Calculated properties

Formula & Space group & System & Method & Remark & Surface energy [J/m2] \\
\hline
LaTaSi3 & P63/mmc & (11-20) surface, 12.4 Å film & HSE06 & doubtful: it includes the strain energy of another functional's geometry & 1.8 \\
Si$_2$C(100) surface & I$\bar{4}$m2 & 6.5 Å film & r2SCAN & - & 1.6 \\
Ti3Cu2 & I4/mmm & (110) surface, 6.5 Å film & PET-MAD-S 1.6 (machine-learned potential) & - & 2.0 \\
Ta2Ge & I4/mcm & (101) surface, 10.0 Å film & PBEsol & - & 2.3 \\
MoTi$_2$(001) surface & I4/mmm & 9.4 Å film & HSE06 & doubtful: it includes the strain energy of another functional's geometry & 1.5 \\
GaZnMn$_4$C$_2$(11$\bar{2}$0) surface & P$\bar{6}$m2 & 7.1 Å film & PBEsol & - & 2.3 \\
CoRh(100) surface & I4$_1$/amd & 3.6 Å film & r2SCAN & - & 2.2 \\
TiSc$_5$As$_6$(010) surface & C2/m & 17.0 Å film & BEEF-vdW & doubtful: it includes the strain energy of another functional's geometry & 1.3 \\